Simulation summary

Crystal	System	Theory	Remark	pre-reaction coadsorption energy of both molecules, negative when bound [eV]	Reaction energy at infinite separation of both reactants and products [eV]	Reaction energy to the adsorbed products, referenced to the separated reactants, excluding desorption [eV]
amorphous SiO2 with 4.1 OH per nm²	etch step (*O)2Si(OH)2 + HF(g) + HF(g) → (*O)SiF(OH)2 + *OH + HF(g) (HF breaking the Si-O back bond, with a second HF as the proton's relay), at a site where one Si atom starts bonded to O at 1.60, O at 1.63, O at 1.64, O at 1.64 Å, 1.45 nm² cell	ωB97M-V//r2SCAN+rVV10 with a CCSD(T) cluster correction	not checked against measurements; one patch of a glass that a learned potential made; one site of one small amorphous model; the surface is metastable, as it has a lower form	-1.32	-0.39	-0.65